DFT results

the product complex of the gas-phase ligand exchange SnCl2 + AlI3 → SnClI + AlClI2, singlet; ωB97X-D3(BJ); Sn-Cl distance (bond that the reaction breaks): 5.18 Å; Sn-Cl Mayer bond order (bond that the reaction breaks): 0.00; Al-I distance (bond that the reaction breaks): 4.37 Å; Al-I Mayer bond order (bond that the reaction breaks): 0.00; Sn-I distance (bond that the reaction forms): 2.67 Å; Sn-I Mayer bond order (bond that the reaction forms): 1.14